First-principles data

[PBEsol ΔSCF on r²SCAN+rVV10 geometries] adsorbate-free In2O3(111) in the bixbyite structure, surface In atom (bonded to 6 O; 0.8 Å below the surface's top heavy atom) (remark: its calibration, in a metal, may not carry over): In 3d5/2 core-electron binding energy (CEBE) relative to vacuum after calibration to a single measured line = 448.86 eV
[r²SCAN ΔSCF on r²SCAN+rVV10 geometries] amorphous InGaZnO4 surface with OH at an areal density of 6.9 nm⁻², surface In atom (bonded to 5 O, and to Cl of the adsorbate; 1.2 Å below the adsorbate-free surface's top heavy atom) beside intact adsorbed TaCl5, adsorbate coverage of 0.86 per nm² (remark: its lab check passed, but had no case like this; one small patch, and a learned potential made the glass; the surface is metastable, as it has a lower form; its calibration, in a metal, may not carry over; at best metastable, as a reacted form is lower; a bond of the surface opens): In 3d5/2 BE (vs. E_vac of the adsorbate-free surface, one-point calibration to experiment) = 449.44 eV
[PBEsol ΔSCF on r²SCAN+rVV10 geometries] bare, unpassivated (110) InP, surface In atom (bonded to 3 P, and to Cl of the adsorbate; 0.3 Å below the adsorbate-free surface's top heavy atom) beside the adsorbed product of the step MoO2Cl2 → MoO2Cl* + Cl*, adsorbate coverage of 0.68 per nm² (remark: its lab check passed, but had no case like this; its calibration, in a metal, may not carry over; the product may have lower forms): In 3d5/2 BE (vs. E_vac of the adsorbate-free surface, one-point calibration to experiment) = 449.26 eV
[HSE06 ΔSCF on r²SCAN+rVV10 geometries] (101) face of alpha-cristobalite SiO2 carrying 4.9 hydroxyls per square nanometre as single silanols, In atom (in C2H6InO3; bonded to 2 O and C, and to 2 O of the surface) of the adsorbed product of the step O-InMe2* + O3 → O-InMe(OOOMe)* (earlier: InMe3 binds at O-H and loses Me as CH4), adsorbate coverage of 0.61 per nm² (remark: its lab check passed, but had no case like this; its calibration, in a metal, may not carry over; the product may have lower forms): In 3d5/2 BE (vs. E_vac of the adsorbate-free surface, one-point calibration to experiment) = 451.05 eV
[PBEsol ΔSCF on r²SCAN+rVV10 geometries] OH/H-terminated Si(100)-(2×1) (one of each per dimer, all OH on the same side of the dimer row), In atom (bonded to 3 C, and to O of the surface) of intact adsorbed InMe3, adsorbate coverage of 0.85 per nm² (remark: its lab check passed, but had no case like this; its calibration, in a metal, may not carry over): In 3d5/2 BE (vs. E_vac of the adsorbate-free surface, one-point calibration to experiment) = 448.38 eV